When TlBrCl in Fmm2 is calculated with HSEsol, the formation energy from the elements is -0.8 eV/atom.